DFT results

PET-OMat-S (machine-learned potential) predicts that the (100) face of NbMoAs2 [Imm2] (6.7 Å film) has a specific surface energy of 1.66 J m-2. LAK predicts that TaNbAs2P2 [Cm] (remark: doubtful: it includes the strain energy of another functional's geometry) has an energy of mixing ΔE_mix (reference states: NbAsP and TaAsP, both in space group Cm) of -1.692 meV/atom. DFT-PBEsol gives AlInCO [P3m1] an average volume per atom of 14.1 Å^3/atom. PBE+D3(BJ) gives a neutral vacancy on the niobium sublattice (v_Nb) in VNbSe4 [P-6m2] (24-atom cell, from the pure elements) a formation enthalpy of 4.37 eV.